Computed values

| Crystal | System | Functional | Remark | ΔE<sub>elec</sub> of reaction [eV] | Gibbs free energy of reaction at 200 °C and 1 bar partial pressure of each gas [eV] | Gibbs free energy of reaction at 300 °C and 1 bar partial pressure of each gas [eV] | Gibbs free energy of reaction at 400 °C and 1 bar partial pressure of each gas [eV] |
|---|---|---|---|---|---|---|---|
| overall reaction RuO<sub>4</sub>(g) + 4 CH<sub>3</sub>OH(g) → Ru(s) + 4 HCHO(g) + 4 H<sub>2</sub>O(g) | - | rev-vdW-DF2 | this method missed its lab check, putting depositions too far uphill | -1.75 | -4.22 | -4.66 | -5.10 |
| reaction MoO2Cl2(g) + 2/9 (CH3)3CNH2(g) → Mo(s) + 8/9 CO2(g) + 1/9 N2(g) + 2 HCl(g) + 2/9 H2O(g) | - | RPBE//rev-vdW-DF2 | this method missed its lab check, putting depositions too far uphill | 1.98 | 0.58 | 0.33 | 0.08 |
| the reaction Ir(CH2CHCH2)(CO)3(g) → Ir(s) + CH2CCH2(g) + 3 CO(g) + 1/2 H2(g) | - | RPBE//rev-vdW-DF2 | this method missed its lab check, putting depositions too far uphill | 3.07 | 0.38 | -0.12 | -0.60 |
| gas-to-solid reaction forming one MoSi<sub>2</sub>(s) from MoCl<sub>4</sub>(g) and 4/3 Si<sub>3</sub>H<sub>8</sub>(g), with 2 SiCl<sub>2</sub>(g) and 16/3 H<sub>2</sub>(g) as by-products | - | rev-vdW-DF2 | this method missed its lab check, putting depositions too far uphill | -1.95 | -4.74 | -5.25 | -5.77 |
| reaction Rh(CH2CHCHCH2)Cp(g) + 9/2 N2H4(g) → Rh(s) + 9 HCN(g) + 10 H2(g) | - | RPBE//rev-vdW-DF2 | this method missed its lab check, putting depositions too far uphill | 7.97 | -3.81 | -5.69 | -7.61 |
| reaction Cu(acac)2(g) + 2 [Al(N(CH3)2)3]2(g) + 4 H2(g) → CuAl2(s) + 2 Al(N(CH3)2)2(acac)(g) + 8 HN(CH3)2(g) | acac: acetylacetonate | r2SCAN+rVV10//rev-vdW-DF2 | this method missed its lab check, putting depositions too far uphill | 0.47 | -2.31 | -2.99 | -3.66 |
| reaction Ti(CH3)2Cp2(g) + 2/3 Si3H8(g) → TiSi2(s) + 12/5 CpH(g) + 52/15 H2(g) | - | RPBE//rev-vdW-DF2 | this method missed its lab check, putting depositions too far uphill | 0.57 | -2.12 | -2.62 | -3.10 |
| reaction NbCp(CO)4(g) + 2/3 Si3H8(g) → NbSi2(s) + 5/3 CH3CCH(g) + 4 CO(g) + 11/6 H2(g) | - | RPBE//rev-vdW-DF2 | this method missed its lab check, putting depositions too far uphill | 3.50 | -0.61 | -1.40 | -2.19 |